DFT-PBE run on AlCrB3 (Cm, monoclinic), -2% biaxial strain in the (001) plane finished: total energy per atom referenced to zero strain = 11.76 meV per atom, average in-plane normal stress (+ tensile, − compressive) = -10.60 GPa
DFT-PBE run on hexagonal yttria (P-3m1, trigonal), +3% biaxial strain in the (11-20) plane, other dimensions held finished: total energy per atom referenced to zero strain = 20.93 meV per atom, average in-plane normal stress (+ tensile, − compressive) = 7.898 GPa
DFT-PBEsol run on SnHfO4 (Cmmm, orthorhombic), +1.5% shear strain between [010] and [001] finished: total energy per atom referenced to zero strain = 0.796 meV per atom, shear stress τ = 1.383 GPa
PET-OMAD-S (machine-learned potential) run on SnSb2Te4, two-dimensional structure, +1.2% biaxial strain in its plane finished: total energy per atom referenced to zero strain = 1.371 meV per atom, mean in-plane stress (σxx + σyy)/2 (negative in compression) = 0.787 N/m
DFT-PBEsol run on GaAlAsBi (I212121, orthorhombic), -2% biaxial strain in the (001) plane finished: total energy per atom referenced to zero strain = 5.725 meV per atom, average in-plane normal stress (+ tensile, − compressive) = -1.712 GPa
SevenNet-l3i5 (machine-learned potential) run on Ti3SrBa2O9 (Cmmm, orthorhombic), -1.2% uniaxial strain along [100] finished: total energy per atom referenced to zero strain = 1.481 meV per atom, applied uniaxial stress (σ > 0 for tension) = -3.094 GPa
DFT-PBEsol run on PtNi (P-6m2, hexagonal), +2.4% uniaxial strain along [0001] (remark: doubtful) finished: total energy per atom referenced to zero strain = 6.114 meV per atom
EAM (force field) run on Al2CuAg (P-6m2, hexagonal), -1% biaxial strain in the (0001) plane (remark: doubtful: it relaxed to a cell whose proportions differ from the given one's by over 8%) finished: total energy per atom referenced to zero strain = 1.931 meV per atom, average in-plane normal stress (+ tensile, − compressive) = -2.010 GPa
DFT-PBE run on ordered W0.75Mo0.25O3 (Pmm2, orthorhombic), +2.25% biaxial strain in the (001) plane, other dimensions held finished: total energy per atom referenced to zero strain = 20.68 meV per atom, average in-plane normal stress (+ tensile, − compressive) = 10.27 GPa
SevenNet-l3i5 (machine-learned potential) run on Au3Pd (C2/m, monoclinic), +2.4% biaxial strain in the (100) plane finished: total energy per atom referenced to zero strain = 8.051 meV per atom, average in-plane normal stress (+ tensile, − compressive) = 2.942 GPa
DFT-HSE06 run on MnNaH3 (Pm-3m, cubic), -0.75% biaxial strain in the (111) plane (remark: not the ground state; doubtful: it includes the strain energy of another functional's geometry) finished: total energy per atom referenced to zero strain = 3.667 meV per atom
DFT-r2SCAN run on TiPbN2 (P4/nmm, tetragonal), -2.4% biaxial strain in the (100) plane finished: total energy per atom referenced to zero strain = 10.42 meV per atom, average in-plane normal stress (+ tensile, − compressive) = -4.916 GPa